Within HSE06, AsTeSe2 (P1) is found to have a calculated band gap of 0.81 eV.
Zn3AsI3 (#25) was studied in r²SCAN+rVV10, where its hole effective mass in the lightest direction equals 0.17 m0, its highest hole effective mass in any crystal direction equals 43.99 m0, its density of states effective mass of holes m_dh equals 1.32 m0, its energy separation between the highest and second-highest valence bands at the VBM k-point equals 0.69 eV, its minimum splitting between the top two valence bands near the VBM equals 0.31 eV and its energy separation between the VBM and the opposite-spin valence band edge equals 0.00 eV.
Within PBEsol, Co2CaSi2 (#139) is found to have a net magnetic moment μ of 0.00 Bohr magnetons per atom.
Within r2SCAN, InRu5Sc4 (#166) is found to have a calculated density of 8.15 g/cm3, a signed distance to the hull of all other phases (positive above) of 32 meV atom⁻¹, a cohesion energy of 5.48 eV per atom and a density of states at the Fermi level of 0.64 per eV per atom.